Crystal; Symmetry; Theory; Remark; Result
MgCs₂SiTe₄; I4̄2m; DFT (PBEsol); -; "elastic constant C13 7.38 GPa; elastic constant C33 50.38 GPa; elastic constant C44 7.31 GPa; Poisson's ratio (Hill average) 0.292; longitudinal speed of sound in a polycrystal 2.466 km/s; transverse speed of sound in a polycrystal 1.337 km/s"
Sc₂H₂FBr₃; P3m1; rVV10; -; "elastic constant C13 10.60 GPa; elastic constant C33 39.19 GPa; elastic constant C44 6.84 GPa; Poisson's ratio (Hill average) 0.288"
palladium lead fluoride PdPbF₆; R3̄; HSE12s+SOC; doubtful: it relaxed to a cell whose proportions differ from the given one's by over 8%; "elastic constant C13 4.13 GPa; elastic constant C33 22.29 GPa; elastic constant C44 13.13 GPa; Poisson's ratio (Hill average) -0.080; longitudinal speed of sound in a polycrystal 1.914 km/s; transverse speed of sound in a polycrystal 1.403 km/s"
B₄P₂AsSb; P4̄m2; HSE06 hybrid DFT; -; "elastic constant C13 71.66 GPa; elastic constant C33 302.6 GPa; elastic constant C44 155.2 GPa; Poisson's ratio (Hill average) 0.145; Vickers hardness (empirical estimate) 20.75 GPa; longitudinal speed of sound in a polycrystal 8.437 km/s"
Cu₂LiAsS₄; I4̄2m; DFT (PBEsol); -; "elastic constant C13 54.50 GPa; elastic constant C33 86.07 GPa; elastic constant C44 35.25 GPa; Poisson's ratio (Hill average) 0.325; longitudinal speed of sound in a polycrystal 5.068 km/s; transverse speed of sound in a polycrystal 2.582 km/s"
MgCaPH; P4/nmm; DFT (PBEsol); -; "elastic constant C13 31.73 GPa; elastic constant C33 53.94 GPa; elastic constant C44 30.92 GPa; Poisson's ratio (Hill average) 0.228; longitudinal speed of sound in a polycrystal 6.192 km/s; transverse speed of sound in a polycrystal 3.674 km/s"
rubidium rhenium chloride RbReCl₆; R3̄; DFT (PBEsol); -; "elastic constant C13 7.48 GPa; elastic constant C33 26.80 GPa; elastic constant C44 6.30 GPa; largest spin moment on one atom 1.252 μB; Poisson's ratio (Hill average) 0.301; longitudinal speed of sound in a polycrystal 2.192 km/s"
SrCa2P2; P-3m1; DFT (PBEsol); -; "elastic constant C13 31.46 GPa; elastic constant C33 49.06 GPa; elastic constant C44 35.75 GPa; Poisson's ratio (Hill average) 0.269; longitudinal speed of sound in a polycrystal 5.231 km/s; transverse speed of sound in a polycrystal 2.942 km/s"
V-Ga compound V₂Ga; I4/mmm; HSE06 hybrid DFT; -; "elastic constant C13 109.7 GPa; elastic constant C33 265.0 GPa; elastic constant C44 120.3 GPa; Poisson's ratio (Hill average) 0.252; longitudinal speed of sound in a polycrystal 6.697 km/s; transverse speed of sound in a polycrystal 3.854 km/s"
Zr-Mn-Fe-Ru compound Zr₂MnFeRu₄; I4/mmm; DFT (PBEsol); -; "elastic constant C13 163.3 GPa; elastic constant C33 308.6 GPa; elastic constant C44 110.8 GPa; largest spin moment on one atom 3.302 μB; Poisson's ratio (Hill average) 0.301; longitudinal speed of sound in a polycrystal 5.869 km/s"
cesium cadmium hydride Cs₂CdH₄; I4/mmm; WC; -; "elastic constant C13 8.49 GPa; elastic constant C33 30.18 GPa; elastic constant C44 7.40 GPa; Poisson's ratio (Hill average) 0.229; longitudinal speed of sound in a polycrystal 2.698 km/s; transverse speed of sound in a polycrystal 1.599 km/s"
magnesium mercury zinc sulfide MgHgZn₂S₄; P4̄m2; DFT (PBEsol); -; "elastic constant C13 58.88 GPa; elastic constant C33 88.81 GPa; elastic constant C44 32.88 GPa; Poisson's ratio (Hill average) 0.344; longitudinal speed of sound in a polycrystal 4.612 km/s; transverse speed of sound in a polycrystal 2.248 km/s"
YHI₂; P6₃/mmc; rVV10; -; "elastic constant C13 9.24 GPa; elastic constant C33 36.34 GPa; elastic constant C44 6.87 GPa; Poisson's ratio (Hill average) 0.269"
magnesium zinc mercury sulfide Mg₃Zn₂HgS₆; P3m1; DFT (PBEsol); -; "elastic constant C13 45.40 GPa; elastic constant C33 107.4 GPa; elastic constant C44 16.84 GPa; Poisson's ratio (Hill average) 0.355; longitudinal speed of sound in a polycrystal 4.880 km/s; transverse speed of sound in a polycrystal 2.311 km/s"
SrBaSe₂O₆; R3̄; HISS; -; "elastic constant C13 39.55 GPa; elastic constant C33 44.60 GPa; elastic constant C44 21.66 GPa; Poisson's ratio (Hill average) 0.314; longitudinal speed of sound in a polycrystal 4.189 km/s; transverse speed of sound in a polycrystal 2.181 km/s"
Ta-Ti-Mo-Rh compound TaTiMoRh; P4mm; DFT (PBEsol); -; "elastic constant C13 144.5 GPa; elastic constant C33 375.2 GPa; elastic constant C44 59.35 GPa; Drude plasma energy (mean over directions) 3.508 eV; Drude plasma energy (in the basal plane) 3.878 eV; resistivity times mean free path, ρλ (mean over directions) 18.20 10⁻¹⁶ Ω m²"
Fe-Ga compound Fe₂Ga₃; P3̄m1; DFT (PBEsol); -; "elastic constant C13 41.89 GPa; elastic constant C33 312.2 GPa; elastic constant C44 54.45 GPa; largest spin moment on one atom 1.957 μB; Poisson's ratio (Hill average) 0.284; longitudinal speed of sound in a polycrystal 5.223 km/s"
hafnium thorium bromide HfThBr₈; I4̄m2; DFT (PBEsol); -; "elastic constant C13 18.47 GPa; elastic constant C33 42.17 GPa; elastic constant C44 14.45 GPa; Poisson's ratio (Hill average) 0.272; longitudinal speed of sound in a polycrystal 3.268 km/s; transverse speed of sound in a polycrystal 1.828 km/s"
Ta-Zn-Ga-Mg compound TaZnGaMg; I4̄m2; DFT (PBEsol); -; "elastic constant C13 96.78 GPa; elastic constant C33 153.9 GPa; elastic constant C44 63.97 GPa; Drude plasma energy (mean over directions) 4.303 eV; Drude plasma energy (in the basal plane) 3.752 eV; Drude plasma energy (along c) 5.233 eV"
strontium calcium oxide Sr₂CaO₃; P3̄m1; DFT (PBEsol); -; "elastic constant C13 59.66 GPa; elastic constant C33 183.0 GPa; elastic constant C44 68.69 GPa; Poisson's ratio (Hill average) 0.236; longitudinal speed of sound in a polycrystal 6.327 km/s; transverse speed of sound in a polycrystal 3.719 km/s"
scandium monoselenide; P6̄m2; DFT (PBEsol); -; "elastic constant C13 53.82 GPa; elastic constant C33 214.9 GPa; elastic constant C44 76.31 GPa; Poisson's ratio (Hill average) 0.230; longitudinal speed of sound in a polycrystal 5.716 km/s; transverse speed of sound in a polycrystal 3.383 km/s"
BeCdZnMgSe₄; I4̄; DFT (PBEsol); -; "elastic constant C13 49.29 GPa; elastic constant C33 75.53 GPa; elastic constant C44 33.00 GPa; Poisson's ratio (Hill average) 0.321; longitudinal speed of sound in a polycrystal 4.389 km/s; transverse speed of sound in a polycrystal 2.253 km/s"
HfAlC2; P4/mmm; r2SCAN meta-GGA; -; "elastic constant C13 119.5 GPa; elastic constant C33 367.4 GPa; elastic constant C44 95.75 GPa; Poisson's ratio (Hill average) 0.268; longitudinal speed of sound in a polycrystal 6.643 km/s; transverse speed of sound in a polycrystal 3.741 km/s"
BaFe2Si2N; I4/mmm; DFT (PBEsol); -; "elastic constant C13 86.71 GPa; elastic constant C33 187.4 GPa; elastic constant C44 22.79 GPa; largest spin moment on one atom 1.356 μB; Poisson's ratio (Hill average) 0.363; longitudinal speed of sound in a polycrystal 5.506 km/s"